Computed values

Q: What does r2SCAN+U+rVV10 give for VOI (Pmmn)?
A: The magnetic moment is 0.0 μB per atom.

Task: estimate the DFT (r2SCAN) result for Cr₃Mn₂N (P4₁, no. 76).
Answer: magnetic moment 0.0 μB per atom

Q: What does DFT (r2SCAN) give for Ca₂Co₅Ge₄ (Fmmm, no. 69)?
A: The magnetic moment is 0.0 μB per atom.

Q: What does r2SCAN+rVV10 give for Cs₂NaNpBr₆ (Fm3̄m, no. 225)?
A: The magnetic moment is 0.4 μB per atom.

Task: estimate the r2SCAN+U result for Li₃MnAl₂O₆ (P1̄, no. 2).
Answer: magnetic moment 0.3 μB per atom

Q: What does r2SCAN+U+rVV10 give for Cs₂Ag₂MnBr₆ (R3̄m, no. 166)?
A: The magnetic moment is 0.0 μB per atom.

Task: estimate the r2SCAN+U+rVV10 result for Rb₃TlMn₂Br₈ (P3̄m1, no. 164).
Answer: magnetic moment 0.0 μB per atom

Task: estimate the DFT (r2SCAN) result for Rb3RuF6 (P-1).
Answer: magnetic moment 0.1 μB per atom